Computed values

Q: What does r²SCAN-D4/SMD//B3LYP-D4 give for the SiH2(GeH3)-GeH3 + HO2⁻ reaction in aqueous solution (Si–Ge bond oxidation, SiGe cluster model) (2 additional explicit water molecules, 1 M etchant, stepwise oxidation) (remark: this method missed its lab check)?
A: The free energy of the pre-reaction complex with respect to the isolated reactants at 25 °C is 31.2 kJ mol⁻¹, the free energy of the Si–O bond-forming transition state TS1 relative to the isolated reactants at 25 °C is 32.6 kJ mol⁻¹, the relative Gibbs energy of the intermediate adduct (25 °C, separated reactants taken as zero) is 14.5 kJ mol⁻¹, the ΔG(isolated reactants → TS2) at 25 °C (Ge-O formation, Si-Ge and O-O cleavage and H transfer in TS2) is 21.4 kJ mol⁻¹ and the Gibbs free energy of the product complex relative to the separated reactants at 25 °C is -400.7 kJ mol⁻¹.